| crystal | space group | system | functional | remark | direct NMP hole capture cross section, 300 K, charge state -2 [cm²] |
|---|---|---|---|---|---|
| β-Ga2O3 | C2/m | Ca on Ga's site next to a vacancy of Ga, on the Ga site with 4 O neighbours at a mean 1.84 Å and the Ga site with 6 O neighbours at a mean 2.00 Å, net spin 1 μB at charge -1 and 0 μB at charge -2 | DD-r²SCAN + one-dimensional multiphonon theory with HSE06 coupling | one charge is never the lowest (negative U); the carrier changes its orbital on the way; the host also self-traps holes; from an extrapolated curve; such values missed their lab check badly, and real capture can be far faster | 3.4e-15 |